First-principles data

Q: What does r2SCAN give for orthorhombic Ga₈YCa₂ (Immm, orthorhombic)?
A: The mean Ca Bader volume is 14.6 Å^3, the mean Y Bader volume is 17.5 Å^3 and the mean Ga Bader volume is 22.6 Å^3.

Task: estimate the r2SCAN+rVV10 result for CuPS3 (R-3).
Answer: mean Cu Bader volume 11.1 Å^3, mean P Bader volume 10.8 Å^3 and mean S Bader volume 24.2 Å^3

Task: estimate the r2SCAN+rVV10 result for monoclinic Sr₂GeSbAs (P2₁/m, monoclinic).
Answer: mean Sr Bader volume 21.3 Å^3, mean Ge Bader volume 26.7 Å^3, mean Sb Bader volume 49.8 Å^3 and mean As Bader volume 38.3 Å^3

Task: estimate the r2SCAN result for monoclinic IrSc₂Na₃O₆ (C2/m, monoclinic).
Answer: mean Na Bader volume 7.7 Å^3, mean Sc Bader volume 8.2 Å^3, mean Ir Bader volume 14.4 Å^3 and mean O Bader volume 13.6 Å^3

Q: What does r2SCAN give for tetragonal Fe₈As (I4/mmm, tetragonal)?
A: The mean Fe Bader volume is 11.7 Å^3 and the mean As Bader volume is 16.0 Å^3.

Task: estimate the r2SCAN result for orthorhombic Na₂(H₂SeO₃)(SeO₄)·H₂O (Cmc2₁, orthorhombic).
Answer: mean Na Bader volume 8.4 Å^3, mean H Bader volume 1.9 Å^3, mean Se Bader volume 11.4 Å^3 and mean O Bader volume 16.9 Å^3

Task: estimate the r2SCAN result for orthorhombic Zn₄Pt₄Sr₃ (Immm, orthorhombic).
Answer: mean Sr Bader volume 18.7 Å^3, mean Pt Bader volume 29.3 Å^3 and mean Zn Bader volume 16.7 Å^3

Q: What does r2SCAN give for orthorhombic Rh₅Sc₂B₄ (Fmmm, orthorhombic)?
A: The mean Sc Bader volume is 11.3 Å^3, the mean Rh Bader volume is 16.8 Å^3 and the mean B Bader volume is 8.5 Å^3.